v2-sregTM gives SnS (Imm2) a density of states within about 0.2 eV of the Fermi level of 0.033 states/eV per atom.
OFR2 predicts that Pb$_2$RuTaO$_6$ (No. 123) (biaxially strained by -2% in the (110) plane) has a density of states within about 0.2 eV of the Fermi level of 0.267 states/eV per atom, a spin polarisation near the Fermi level of -62.48 % and a largest spin moment on one atom of 0.744 μB.
PBEsol predicts that Ba$_2$Au$_3$Sn$_4$As (No. 115) has a density of states within about 0.2 eV of the Fermi level of 0.402 states/eV per atom.
rMS-RPBEl gives Fe$_3$CoAl$_4$ (No. 123) (pressure: 2 GPa) a density of states within about 0.2 eV of the Fermi level of 0.795 states/eV per atom, a spin polarisation near the Fermi level of -68.05 % and a largest spin moment on one atom of 0.812 μB.
PBEsol+D3 gives BaBiF$_6$ (No. 166) a density of states within about 0.2 eV of the Fermi level of 0.452 states/eV per atom.
LDA predicts that HfZrN2 (P-6m2) (started as P-6m2) has a density of states within about 0.2 eV of the Fermi level of 0.269 states/eV per atom.
rev-vdW-DF2 gives Pt3S2Se2Te2 (P3m1) a density of states within about 0.2 eV of the Fermi level of 0.395 states/eV per atom.
r2SCAN gives CrCoPt$_2$ (No. 123) (biaxially strained by +4.5% in the (001) plane) a density of states within about 0.2 eV of the Fermi level of 1.168 states/eV per atom, a spin polarisation near the Fermi level of -25.63 % and a largest spin moment on one atom of 3.187 μB.